{"formula": "Pd2Si", "sg": "P-62m", "case": "B trapped at a vacancy of Pd, the lowest of the inequivalent Pd sites, B next to 2 Si and 4 Pd", "xc": "RPBE on rescaled r2SCAN geometries", "remark": "not checked against measurements; a site further from the vacancy may bind it more", "binding energy E_b between the vacancy and the B interstitial (zero-point vibrations omitted, positive if binding is favourable) [eV]": -0.06, "B–vacancy binding energy (relative to interstitial B, positive for attraction, with r2SCAN ZPE correction) [eV]": -0.06}
{"formula": "tantalum hemicarbide", "sg": "P-3m1, #164", "case": "bound B–vacancy pair, with the vacancy on the C site,, B at a site neighboring 6 Ta", "xc": "PBEsol on rescaled r2SCAN geometries", "remark": "not checked against measurements", "binding energy E_b between the vacancy and the B interstitial (zero-point vibrations omitted, positive if binding is favourable) [eV]": 2.62, "B–vacancy binding energy (relative to interstitial B, positive for attraction, with r2SCAN ZPE correction) [eV]": 2.62}